Simulation summary

the reaction SiH3F* → SiH3* + F* on Si-terminated MnP-type RhSi(011) (axes b < a < c) by harmonic transition-state theory on RPBE//rev-vdW-DF2 (remark: only an estimate, as no saddle converged) => log10 k_f(200 °C) in s⁻¹ 10.3, log10 k_f(300 °C) in s⁻¹ 10.8, log10 k_f(400 °C) in s⁻¹ 11.1, log10 k_b (s⁻¹ per site, unit coverages) at 300 °C 2.8, log10 of the reactive sticking coefficient at 300 °C -4.9
reaction MoO2(CH3)I* + H* → MoO2I* + CH4* on the Mo(110) surface by harmonic transition-state theory on rev-vdW-DF2 (remark: this method missed its lab check on barriers; the saddle is only one stage's, and another may be higher; DFT didn't follow the whole path) => log10 of the forward rate coefficient in s⁻¹ per surface site at 200 °C, for unit coverages of the reactants 6.3, log10 of the forward rate coefficient in s⁻¹ per surface site at 300 °C, for unit coverages of the reactants 7.7, log10 of the forward rate coefficient in s⁻¹ per surface site at 400 °C, for unit coverages of the reactants 8.7
reaction CO* → C* + O* on Si-terminated tetragonal WSi2(112) by harmonic transition-state theory on RPBE//rev-vdW-DF2 (remark: the surface itself rearranges) => log10 k_f(200 °C) in s⁻¹ 0.5, log10 k_f(300 °C) in s⁻¹ 2.5, log10 k_f(400 °C) in s⁻¹ 3.9, log10 k_b (s⁻¹ per site, unit coverages) at 300 °C -0.3, log10 of the reactive sticking coefficient at 300 °C -10.6
the reaction CCCC* → CCC* + C* on Ru(10-15) by harmonic transition-state theory on r²SCAN+rVV10//rev-vdW-DF2 (remark: the same calculation in rev-vdW-DF2 missed its lab check on barriers) => log10 k_f(200 °C) in s⁻¹ 2.2, log10 k_f(300 °C) in s⁻¹ 4.2, log10 k_f(400 °C) in s⁻¹ 5.6, log10 k_b (s⁻¹ per site, unit coverages) at 300 °C 2.4
the reaction CH3N* → CH2N* + H* on Mo/Si-terminated tetragonal MoSi2(110) by harmonic transition-state theory on rev-vdW-DF2 (remark: this method missed its lab check on barriers) => log10 k_f(200 °C) in s⁻¹ 5.7, log10 k_f(300 °C) in s⁻¹ 6.8, log10 k_f(400 °C) in s⁻¹ 7.6, log10 k_b (s⁻¹ per site, unit coverages) at 300 °C 9.0
reaction CCHCHCHCCH2CH2CO* + O* → CCHCHCHCCHCH2CO* + OH* on the Rh(111) surface by harmonic transition-state theory on RPBE//rev-vdW-DF2 => log10 of the forward rate coefficient in s⁻¹ per surface site at 200 °C, for unit coverages of the reactants 0.8, log10 of the forward rate coefficient in s⁻¹ per surface site at 300 °C, for unit coverages of the reactants 3.0, log10 of the forward rate coefficient in s⁻¹ per surface site at 400 °C, for unit coverages of the reactants 4.5, log10 k_b (s⁻¹ per site, unit coverages) at 300 °C 5.7
reaction CCHCHO* + O* → CCHCO* + OH* on the Cu(111) surface by harmonic transition-state theory on optB88-vdW//rev-vdW-DF2 (remark: the same calculation in rev-vdW-DF2 missed its lab check on barriers) => log10 of the forward rate coefficient in s⁻¹ per surface site at 200 °C, for unit coverages of the reactants 2.8, log10 of the forward rate coefficient in s⁻¹ per surface site at 300 °C, for unit coverages of the reactants 4.8, log10 of the forward rate coefficient in s⁻¹ per surface site at 400 °C, for unit coverages of the reactants 6.3, log10 k_b (s⁻¹ per site, unit coverages) at 300 °C 5.7
reaction CH2CHCH2* + O* → CH2CHCH* + OH* on the Ir(111) surface by harmonic transition-state theory on rev-vdW-DF2 (remark: this method missed its lab check on barriers; a lower path, on which other bonds change too, may exist) => log10 of the forward rate coefficient in s⁻¹ per surface site at 200 °C, for unit coverages of the reactants -0.7, log10 of the forward rate coefficient in s⁻¹ per surface site at 300 °C, for unit coverages of the reactants 1.7, log10 of the forward rate coefficient in s⁻¹ per surface site at 400 °C, for unit coverages of the reactants 3.3, log10 k_b (s⁻¹ per site, unit coverages) at 300 °C 3.2
reaction CH2C* + O* → CHC* + OH* on the Co(0001) surface by harmonic transition-state theory on r²SCAN+rVV10//rev-vdW-DF2 (remark: the same calculation in rev-vdW-DF2 missed its lab check on barriers) => log10 of the forward rate coefficient in s⁻¹ per surface site at 200 °C, for unit coverages of the reactants 2.0, log10 of the forward rate coefficient in s⁻¹ per surface site at 300 °C, for unit coverages of the reactants 3.9, log10 of the forward rate coefficient in s⁻¹ per surface site at 400 °C, for unit coverages of the reactants 5.3, log10 k_b (s⁻¹ per site, unit coverages) at 300 °C 1.0
step in which adsorbed Al(CH3)3 and adsorbed CuCl react to give adsorbed Al(CH3)3Cl and adsorbed Cu on Al-terminated θ-CuAl2(001) by harmonic transition-state theory on r²SCAN+rVV10//rev-vdW-DF2 (remark: the same calculation in rev-vdW-DF2 missed its lab check on barriers) => log10 of the forward rate coefficient in s⁻¹ per surface site at 200 °C, for unit coverages of the reactants 7.7, log10 of the forward rate coefficient in s⁻¹ per surface site at 300 °C, for unit coverages of the reactants 8.5, log10 of the forward rate coefficient in s⁻¹ per surface site at 400 °C, for unit coverages of the reactants 9.0
loss of one Cl atom from adsorbed SiH2Cl to the Ni/Si-terminated NiSi(111) surface, leaving SiH2* and Cl* by harmonic transition-state theory on optB88-vdW//rev-vdW-DF2 (remark: the same calculation in rev-vdW-DF2 missed its lab check on barriers) => log10 k_f(200 °C) in s⁻¹ 7.8, log10 k_f(300 °C) in s⁻¹ 8.6, log10 k_f(400 °C) in s⁻¹ 9.2, log10 k_b (s⁻¹ per site, unit coverages) at 300 °C 4.8
loss of one H atom from adsorbed CH3NH2 to the surface, forming CH3NH* and H*, on Si-terminated CoSi2(111) by harmonic transition-state theory on r²SCAN+rVV10//rev-vdW-DF2 (remark: the same calculation in rev-vdW-DF2 missed its lab check on barriers) => log10 k_f(200 °C) in s⁻¹ 4.4, log10 k_f(300 °C) in s⁻¹ 5.9, log10 k_f(400 °C) in s⁻¹ 7.0, log10 k_b (s⁻¹ per site, unit coverages) at 300 °C 2.4, log10 of the reactive sticking coefficient at 300 °C -0.1